DFT results

hydroxylated α-Al2O3(1-102), with 4.1 terminal OH and 4.1 bridging OH per nm², etch step *Al + *OH + HI(g) → *Al-I + H2O(g) (HI turning OH into H2O), 1.22 nm² cell by r²SCAN+rVV10 → ZPVE term in ΔEr (sep. reactants → sep. products) 0.06 eV
β-ZrF4 (100) facet, ligand transfer F* + SiBr4 → Br* + SiFBr3, which hands Br to a top Zr atom (originally bonded to 6 F), 1.54 nm^2 surface supercell by r²SCAN+rVV10 (remark: the product has a lower form) → zero-point correction to ΔEr, non-interacting reactants to non-interacting products 0.02 eV
a-MgSiO3, reaction Si-O + HBr → Si-Br + H-O of one molecule with one Si-O bond, at a representative 1.73 Å Si–O bond, with the attacked Si coordinated by 4 O, and the leaving O by 2 Si and 1 Mg at 120° and 132° to that bond by r²SCAN+rVV10 (remark: a learned potential made the glass; other bonds change too; the molecule falls apart with no barrier) → change in zero-point energy on reaction (from the free molecule and the empty glass) 0.16 eV
Si(100)-(2×1), with one F on each dimer atom, etch step (*Si)2CF2 + F(g) → (*Si)CF3 + *Si• (F• breaking the C-Si back bond, from the C side; once the site has reacted with 1 F2; C in place of the reacting Si atom), 1.18 nm² cell by r²SCAN+rVV10 (remark: its electronic state is in doubt) → ZPE(product) − ZPE(separated reactants) 0.10 eV
amorphous Si3N4 with NH2 and NH surface densities of 4.3 and 4.3 nm⁻², etch step (*N)2(*NH)Si(NH2) + HCl(g) → (*N)2SiCl(NH2)···*NH2 (HCl adding across the Si-N back bond (to *NH)), at the Si initially bound to N at 1.71, 1.71, 1.81 and 1.85 Å, lateral cell area 1.16 nm² by r²SCAN+rVV10 (remark: its edge-sharing tetrahedra may be unusually reactive; one patch of a glass that a learned potential made; one site of one small amorphous model; other bonds change too; the surface is metastable, as it has a lower form) → ZPE(product) − ZPE(separated reactants) 0.17 eV
bixbyite In2O3(111) with a bridging hydroxyl coverage of 3.4 OH/nm², reaction O-H* + (O)2InMe* → (O)3In* + CH4 (later ligand exchange; following O-H* + InMe3 → O-InMe2* + CH4 and then O-H* + O-InMe2* → (O)2InMe* + CH4; the grafted In is bonded to three O of the surface), periodic surface cell, 1.78 nm² by r²SCAN+rVV10 (remark: charge probably enters the slab's conduction band, so it's sensitive to the k-mesh and method; may be largely strain) → ZPE contribution to the reaction energy, taken to the separated products -0.06 eV
a-GeS2, reaction Ge-S + HCl → Ge-Cl + H-S of one molecule with one Ge-S bond, one scissile bond of 2.15 Å selected for a low-lying transition state, with 3 S around the target Ge and 2 Ge around the leaving S, whose other bond is at 105° to it by r²SCAN+rVV10 (remark: a learned potential made the glass; other bonds change too; the molecule splits at another bond first; includes a settling of the glass itself) → change in zero-point energy on reaction (from the free molecule and the empty glass) 0.06 eV
bare monoclinic ZrO2(001), etch step *ZrBr2 + HBr(g) → *ZrBr2-Br + H (on 1 O), where Br is shared with Zr (HBr splitting its H-Br bond; once the site has reacted with 2 HBr), 1.07 nm² cell by r²SCAN+rVV10 (remark: other bonds change too; the product isn't quite the equation's; the surface is metastable, as it has a lower form) → ZPE(product) − ZPE(separated reactants) 0.15 eV